[r2SCAN+rVV10] MgNb2O6(010) on top of ZnWO4(010): ideal work of separation = 1.75 J m⁻², shortest distance across the interface = 2.08 Å, interface dipole Δ = 0.487 eV
[r2SCAN+rVV10] Pd(111)/rock salt-type TiN(110) interface: ideal work of separation = 3.69 J m⁻², W_adh (upper limit 2 × metal surface energy) = 3.69 J m⁻², contact angle = 17.3 deg, interfacial distance = 2.06 Å
[r2SCAN+rVV10] Pd3Sn(100) on top of hexagonal Co(10-10): ideal work of separation = 3.76 J m⁻², shortest distance across the interface = 2.33 Å, interfacial contact potential = 0.183 eV
[r2SCAN+rVV10] Ag(001) on TiN(001) (rock salt structure): ideal work of separation = 1.31 J m⁻², W_adh (upper limit 2 × metal surface energy) = 1.31 J m⁻², contact angle = 89.1 deg, interfacial distance = 2.65 Å